First-principles data

At the DFT-PBEsol level, a (10-10)-oriented surface of NiAs-type IrSn (thickness t = 10.4 Å) shows a surface energy γ of 1.38 J/m2.

At the DFT-PBE level, nitrogen at the carbon position (N_C) (site 2 of 2) in 4H-SiC ((0001)-oriented, in-plane biaxial strain of -1%, 1 of 16 sites doped) shows a cell length a of 3.063 Å, a c lattice constant of 10.13 Å, a mean dopant-site bond length (CN = 4) of 1.921 Å and a volume change per atom of -0.192 %.

According to PBE+D3(BJ), I substituting for Se in Ga4SeS3 in P3m1 (1 in 4) (remark: doubtful: the moment doesn't fit the electron count, so bands are partly filled on this k-mesh) has a calculated widest gap in the density of states around E_F of 0.863 eV and a calculated E_LUMO − E_HOMO of 0.000 eV.

According to r²SCAN+rVV10, Ge2SbScSe5 in P3m1 has a calculated minimum direct band gap of 0.749 eV.

According to DFT-PBEsol, a neutral nitrogen vacancy (V_N) (site 3 of 4) in Zr2Nb3CN4 in No. 8 (relative to the pure elements, supercell of 30 atoms) has a formation energy E_f of 2.62 eV.

At the DFT-PBE level, indium at a substitutional site (In_Ta) in bcc Ta (1 out of 32) shows a cell length a of 3.325 Å, a mean dopant-site bond length (CN = 8) of 2.944 Å and a volume change per atom of 0.487 %.

At the PET-MAD-S 1.6 (machine-learned potential) level, ordered Cd0.25Hg0.75Te in No. 215 shows a polycrystalline shear modulus in the Voigt-Reuss-Hill approximation of 8.21 GPa, a VRH Young's modulus of 22.97 GPa, an energy of mixing ΔE_mix (reference states: CdTe and HgTe, both in space group F-43m) of 0.323 meV atom⁻¹, a Poisson's ratio (Voigt–Reuss–Hill average) of 0.399, a longitudinal sound speed in the polycrystalline material of 2.613 km s⁻¹ and a v_t (polycrystal) of 1.070 km s⁻¹.

According to DFT-r2SCAN, silver at the platinum position (Ag_Pt) (site 3 of 3) in Pt8In2As in No. 123 (with 6.25% silver) has a cell length a of 4.030 Å, a c lattice constant of 11.15 Å, a mean dopant-site bond length (CN = 12) of 2.860 Å and a volume change per atom of 0.481 %.

At the DFT-PBEsol level, ordered Si1.5Ge0.5C in No. 44 shows a cell length a of 3.201 Å, a lattice constant b of 10.16 Å, a c lattice constant of 4.831 Å, a calculated density of 3.823 g/cm³, an average nearest-neighbor distance of 1.988 Å and a shortest nearest-neighbor distance of 1.913 Å.

At the DFT-r2SCAN level, the (11-20) surface of GaAlPAs in P3m1 (7.9 Å film) shows an ionization potential (IP) of 5.67 eV.

According to RPBE, GeSiCSn in No. 156 has a calculated bandgap energy of 0.00 eV.

At the PBE+D3(BJ) level, a neutral Se vacancy (site 2 of 3) in In3GaSe3S in P3m1 (32-atom cell) (remark: doubtful) shows a calculated widest gap in the density of states around E_F of 0.307 eV.

At the DFT-PBE level, VMnB4 in No. 47 shows a N(E) within ~0.4 eV of E_F of 0.449 states/eV per atom, a near-E_F spin polarization of 7.03 % and a largest local magnetic moment (spin contribution) of 1.672 μ_B.

At the DFT-PBE level, a neutral phosphorus vacancy (V_P) in Nb4CoP in No. 124 (relative to the pure elements, supercell of 24 atoms) shows a formation energy E_f of 3.08 eV.

According to DFT-PBEsol, a neutral O vacancy in CdZnO2 in P-4m2 (under -2.4% of biaxial strain in the (001) plane (on the ordered crystal's own axes), 32-atom cell) has a mean outward relaxation of the nearest neighbours around the defect of -0.120 Å and a maximum host-atom displacement Δr_max of 0.343 Å.

According to DFT-r2SCAN, rock-salt LiBr has a bulk modulus B of 28 GPa. In experiments on it, the bulk modulus is 23.8 GPa.

According to DFT-PBE, the neutral germanium self-interstitial (Ge_i) in Pd2Ni2GeSi3 in No. 6 (supercell of 32 atoms) has a maximum host-atom displacement Δr_max of 2.261 Å.

At the DFT (LDA) level, a (1 0 1)-oriented surface of TiBrCl in No. 129 (thickness t = 10.8 Å) shows a net magnetization of 0.67 μB/atom.

At the revTPSS level, a (0 0 1)-oriented surface of γ-LiAlO2 (thickness t = 7.8 Å) shows an ionization potential (IP) of 6.30 eV.

At the DFT-PBEsol level, a (11-20)-oriented surface of ordered W0.5Mo0.5N in No. 156 (thickness t = 7.3 Å) shows a N(E) within ~0.2 eV of E_F of 0.461 states/eV per atom.

According to PBE+D3(BJ), Zn2PI in No. 160 has a cell length a of 4.044 Å, a c lattice constant of 21.32 Å, a calculated density of 4.762 g/cm³, an average nearest-neighbor distance of 2.403 Å and an average spacing between neighboring layers of 7.106 Å.

According to revPBE, hexagonal close-packed Rh has a N(E) within ~0.2 eV of E_F of 1.820 states/eV per atom.

According to DFT-PBEsol, carbon at the nitrogen position (C_N) in HfMoN2 in No. 187 (1 out of 18) has a cell length a of 2.929 Å, a c lattice constant of 5.777 Å, a mean dopant-site bond length (CN = 6) of 2.227 Å and a volume change per atom of 0.229 %.

At the DFT-PBEsol level, a (1 0 0)-oriented surface of InAl2P2As in No. 44 (thickness t = 8.0 Å) shows a CBM depth below vacuum of 4.21 eV.